crystal  symmetry  system  theory  theoretical smallest direct gap [eV]
orthorhombic AlGaInAs3(010) surface  Imm2, orthorhombic  6.2-Å-thick slab  HSE06@PBE  1.382